Simulation summary

DFT-HSE06 gives an O vacancy–S complex near the amorphous Al2O3/bixbyite In2O3(001) interface (0.1 Å into the a-Al2O3 from interface 1) (remark: one site in one model) a net magnetic moment (spin only) in charge state +1 of 1 μB, a length of the shortest bond formed by the S atom, with Al, charge state +1 of 2.27 Å, a q_IAO(S), charge state +1 of -0.10 e and a largest atomic Hirshfeld spin population, on S, charge state +1 of 0.45 μB.
DFT-HSE06 gives Au adatom on a freestanding 1T-phase ZrSe2 monolayer (remark: such sites, shapes and spins missed their lab check) a net magnetic moment from spin at q = +1 of 0.0 μB, a nearest-neighbour Au–Se distance in charge state +1 of 2.50 Å, a vertical distance of Au above the outermost atomic plane, charge +1 of 0.62 Å, a net atomic charge of Au from Bader analysis, charge state +1 of -0.07 e, a net magnetic moment from spin at q = 0 of 1 μB and a nearest-neighbour Au–Se distance in charge state 0 of 2.50 Å.
DFT-HSE06 predicts that a regular Si-Si bond with added N near the interface of nitrided SiO2 on Si(001) (1.2 angstroms inside the silicon from interface 1) (remark: one site in one model) has a net magnetic moment (spin only) in charge state 0 of 1 μB, a length of the shortest bond formed by the N atom, with Si, charge state 0 of 1.631 Å, a q_IAO(N), charge state 0 of -1.01 e and a largest atomic Hirshfeld spin population, on N, charge state 0 of 0.32 μB.
DFT-HSE06 predicts that C_i near the SiO2/4H-SiC interface, polar (0001) and (000-1) faces (6.1 Å into the 4H-SiC from interface 2, the C face, (000-1), of 4H-SiC against SiO2, bonded to 1 C + 2 Si at charge +2, bonded to 4 Si at charge -2) (remark: one site in one model) has a net magnetic moment (spin only) in charge state +1 of 1 μB, a shortest bond length of the C atom, to C, charge state +1 of 1.304 Å, a q_IAO(C), charge state +1 of -0.53 e and a largest atomic Hirshfeld spin population, on C, charge state +1 of 0.41 μB.
DFT-HSE06 predicts that O vacancy in the vicinity of the a-InGaZnO4/a-SiO2 interface (a-InGaZnO4 side, 0.7 Å from interface 2, local coordination 1 In + 1 Si + 1 Zn) (remark: one site in one model) has a net magnetic moment (spin only) in charge state +1 of 1 μB, a closest Zn···In approach across the vacancy at charge state +1 of 3.39 Å and a largest atomic Hirshfeld spin population, on In, charge state +1 of 0.42 μB.
DFT-HSE06 predicts that an As vacancy near the interface of Al2O3 on cation-terminated In0.5Ga0.5As(001) (7.9 Å into the In0.5Ga0.5As from interface 2, the lower cation-terminated (001) face of In0.5Ga0.5As against Al2O3, at a site bonded to 2 Ga + 2 In) (remark: one site in one model; the defect moves or rebonds away from this site) has a net magnetic moment (spin only) in charge state -3 of 0.00 μB and a closest Ga···In approach across the vacancy at charge state -3 of 2.66 Å.
DFT-HSE06 predicts that a Si dangling bond (backed by three Si) with added OH near the interface of HfO2 on Si(001) (in the silicon, 0.6 Å away from interface 1 with HfO2, top (001) face) (remark: one site in one model) has a net magnetic moment (spin only) in charge state 0 of 0.00 μB.
DFT-HSE06 gives near-interface Hf interstitial in the m-HfO2(001)/a-SiO2 stack (on the a-SiO2 side, 1.1 Å from interface 2, bonds to O: 5 at charge +4, 6 at charge -2) (remark: one site in one model; the defect moves or rebonds away from this site) a net magnetic moment (spin only) in charge state +3 of 1 μB, a length of the shortest bond formed by the Hf atom, with O, charge state +3 of 1.902 Å, a q_IAO(Hf), charge state +3 of 1.63 e and a largest atomic Hirshfeld spin population, on Si, charge state +3 of 0.66 μB.